Simulation summary

* amorphous In-Ga-Zn oxide (In:Ga:Zn = 2:1:2), O atom (bonded to 2 Ga and 1 Zn; 2.68 Å from the defect) at an O vacancy (charge 0; the missing O was bonded to 2 In and 1 Zn; nearest metals In at 1.7 Å, In at 1.9 Å, Zn at 2.0 Å, Zn at 2.9 Å and Ga at 3.6 Å): LAK on r²SCAN geometries (remark: such values missed their lab check; a learned potential made the glass) oxygen-17 quadrupolar coupling C_Q 5.85 MHz
* hydroxylated bixbyite In2O3(111), with 3.4 bridging OH per nm², O atom (in C2H5O; bonded to C, and to 2 In of the surface) of the adsorbed product of the step OH* + EtOH → OEt* + H2O, coverage 0.56 per nm²: HSE06 ΔSCF on r²SCAN+rVV10 geometries (remark: not checked against measurements; the product may have lower forms) O 1s core-level shift relative to O bonded to H and C in gaseous EtOH -3.82 eV
* Be:ZrO2 in the antipolar Pbca phase, 3.12 cation% Be, with compensating V_O on 1.56% of O sites, lattice-matched to the polar phase's (001) plane under -2% biaxial strain, own minimum-energy orientation, cation disorder from a single Zr31BeO63 SQS: r²SCAN (remark: not checked against measurements) energy difference from the polar Pca2_1 film, E − E_film(Pca2_1) -36.7 meV per formula unit
* gas-phase ligand exchange between TiH3F and AlH3 to form TiH4 and AlH2F: collision-limit rate theory on r²SCAN-D4//ωB97X-D3(BJ) (remark: not checked against measurements; no saddle was found, and the real rate may be far lower; the pair may be trapped as a complex) decadic logarithm of an upper limit on the reaction rate constant in cm³ per molecule per second at 100 °C in the high-pressure limit -18.5, decadic logarithm of an upper limit on the reaction rate constant in cm³ per molecule per second at 200 °C in the high-pressure limit -16.5, decadic logarithm of an upper limit on the reaction rate constant in cm³ per molecule per second at 300 °C in the high-pressure limit -15.2, decadic logarithm of an upper limit on the reaction rate constant in cm³ per molecule per second at 400 °C in the high-pressure limit -14.3
* the product complex of the gas-phase ligand exchange AlH(CH3)2 + TiCl4 → AlH(CH3)Cl + Ti(CH3)Cl3, singlet: ωB97X-D3(BJ) entropy difference ΔS vs. free reactants (298 K, 1 bar) -167.7 J/(mol K), r(Al–Ti) for the extra bond linking the two reactants 2.76 Å, Mayer bond order of the additional Al–Ti bond between the two reactants 0.26, r(Al–Cl) for the extra bond linking the two reactants 2.19 Å, Mayer bond order of the additional Al–Cl bond between the two reactants 0.82, r(H–Ti) for the extra bond linking the two reactants 1.91 Å
* bilayer of GaSe-type GaInSe2 (Se-Ga-In-Se from the bottom) on SnSe2 in AbC CbbC stacking, anion positions in capital letters, lowest plane first, strained to remove the lattice mismatch: r²SCAN+rVV10 (remark: not checked against measurements) energy relative to AbC AccA stacking 78.36 meV per unit cell, distance from the top atomic plane of the lower layer to the bottom atomic plane of the upper layer 3.907 Å, Δφ (electrostatic potential in vacuum, above minus below) -228.9 mV
* a-InGaZnO (In:Ga:Zn = 2:1:3), Zn atom (bonded to 4 O at 1.93 to 2.07 Å), quenched, defect-free, sample ID 3: LAK on r²SCAN geometries (remark: such values missed their lab check; a learned potential made the glass) ⁶⁷Zn quadrupole coupling constant (C_Q) 13.6 MHz
* tungsten (space group Im-3m), ordered V-for-W substitution (1 per 16 W sites), charge-neutral W15V cell with Pm-3m symmetry, uniaxial tensile loading along [100], all other stress components relaxed to zero: r²SCAN true stress at 1% elongation 4.50 GPa, true stress at 2.5% elongation 10.6 GPa, true stress at 5% elongation 18.8 GPa, true stress at 7.5% elongation 25.2 GPa, true stress at 10% elongation 29.5 GPa, true stress at 12.5% elongation 31.5 GPa